At the HSE level, H-decorated C_Si near the (001) Si–HfO2 interface (3.2 Å inside the Si from interface 1, where its top (001) surface meets HfO2) (remark: one site in one model; this method missed its lab check) shows an isotropic Si-29 hyperfine coupling of the atom with the most spin (charge state 0) of -104.3 MHz.
At the HSE level, a silicon vacancy close to the Si(001)/Al2O3 interface (in Si, 8.6 Å from interface 1 (upper Si(001) face in contact with Al2O3), site coordinated by 4 Si) (remark: one site in one model; the defect moves or rebonds away from this site; this method missed its lab check) shows an isotropic Si-29 hyperfine coupling of the atom with the most spin (charge state -1) of -275.9 MHz.
At the HSE level, a Si vacancy near the interface of Si2N2O on Si(001) (3.5 Å into the Si from interface 1, at a site bonded to 4 Si) (remark: one site in one model; this method missed its lab check) shows an isotropic Si-29 hyperfine coupling of the atom with the most spin (charge state -2) of -204.9 MHz.
According to HSE, interstitial H near the interface of monoclinic HfO2(001) on amorphous SiO2 (0.2 Å into the amorphous SiO2 from interface 2, bonded to 1 O at charge +2, bonded to 1 Hf + 1 Si at charge -1) (remark: one site in one model; its rebonding leaves an atom further out short of a bond; the H stays a proton, with its electrons on the stack's own atoms; this method missed its lab check) has an isotropic Si-29 hyperfine coupling of the atom with the most spin (charge state 0) of -1347.7 MHz.
According to HSE, an O vacancy near the interface of monoclinic ZrO2(001) on amorphous SiO2 (1.9 Å into the amorphous SiO2 from interface 2, at a site bonded to 2 Si) (remark: one site in one model; this method missed its lab check) has an isotropic Si-29 hyperfine coupling of the atom with the most spin (charge state +1) of -354.5 MHz.
According to HSE, a vacancy on the Si site near the interface of the HfO2/SiO2 layers on Si(110) (in Si, 4.4 Å from interface 1 (upper Si(110) face in contact with SiO2), site coordinated by 4 Si) (remark: one site in one model; this method missed its lab check) has an isotropic Si-29 hyperfine coupling of the atom with the most spin (charge state +1) of -289.6 MHz.
At the HSE level, a Ge vacancy near the SiO2/strained Si0.5Ge0.5(001) interface (in-plane lattice parameter of Si) (Si0.5Ge0.5 side of interface 2, d = 2.0 Å, NN = 1 Ge + 3 Si) (remark: one site in one model; the defect moves or rebonds away from this site; this method missed its lab check) shows an isotropic Si-29 hyperfine coupling of the atom with the most spin (charge state -1) of -215.5 MHz.
According to HSE, oxygen vacancy near the SiO2/Ge(001) interface (at a depth of 5.3 Å in amorphous SiO2 from interface 2, 2-fold coordinated by Si) (remark: one site in one model; this method missed its lab check) has an isotropic Si-29 hyperfine coupling of the atom with the most spin (charge state +1) of -1154.1 MHz.
At the HSE level, an O vacancy near the interface of ZrO2/SiO2 on Si(001) (interface 3, second contact of SiO2 with ZrO2, 2.3 Å into a-SiO2, site coordinated by 2 Si) (remark: one site in one model; this method missed its lab check) shows an isotropic Si-29 hyperfine coupling of the atom with the most spin (charge state +1) of -1104.7 MHz.